Calculated properties

When an N atom (in FN; bonded to F, and to 2 Si of the surface) of reacted NF3 (split into FN (on Si) and 2 × F (on Si)) on Si(100)-(2×1), with one H on each dimer atom (coverage 0.85 per nm²) is calculated with r2SCAN on r2SCAN+rVV10 geometries (remark: other products may be lower), the net Bader charge of the nitrogen atom in the ground state is -1.23 e.

We ran r2SCAN+rVV10 on a vacuum-separated HfO2 (110) slab containing 8 cation layers and constructed from the monoclinic structure (space group P21/c) (NH substituted for O on both faces, 1 per face per 38 Å² cell) (remark: not checked against measurements; sensitive to the arrangement of H; the k-mesh can miss a band edge) and found that its mean IE of the two faces is 5.47 eV, its electron affinity averaged over both surfaces is 1.49 eV and its theoretical band gap (counting any surface states) is 3.98 eV.

When the gas-phase dissociative electron attachment e⁻ + MoCl5(NHMe2) → MoCl4(NHMe2)⁻ + Cl is calculated with ωB97M-V//ωB97X-D3(BJ) (remark: not checked against measurements; far from the other functionals), the thermochemical threshold Eth(0 K) is -1.25 eV.

When the 8-formula-unit anatase TiO2 supercell with 7 Ge substituted for Ti (one SQS supercell relaxed to zero stress, P-42m symmetry, parent anatase axes, a ≤ b) is calculated with PBEsol (remark: the same calculation in PBEsol on the r2SCAN+rVV10 structure missed its lab check), the optical dielectric constant ε_opt (E ∥ a) is 4.32, the ε^∞_bb is 4.32 and the electronic (ion-clamped) permittivity along c is 4.38.